Simulation summary

compound & method & remark & EWF [eV] \\
\hline
crystalline Rh₃Hf on a-HfO₂, with 7 interfacial O atoms per nm² & DFT-r2SCAN & a learned potential made the glass; this method failed its lab check & 4.937 \\